Ti3OsSi3 (Cmcm) was studied in r2SCAN, where its volume equals 14.8 Å³/atom. Within HSE06, CoInGaO4 (P2/m) is found to have a volume of 11.7 Å³/atom. Within HSE06+D3, Y2CI2 (R-3m) is found to have a volume of 25.5 Å³/atom. Within r2SCAN+rVV10, ordered Ba0.5Ca0.5Te (R-3m) is found to have a volume of 37.3 Å³/atom.